DFT results

| formula | symmetry | theory | result |
|---|---|---|---|
| MgCd3SeSTe2 | Cm | MACE-MPA-0 (machine-learned potential) | E_f -0.70 eV atom⁻¹ |
| AgHg2La8 | #12 | DFT-r2SCAN | electronic density of states near the Fermi level (within about 0.4 eV) 1.055 states/eV per atom |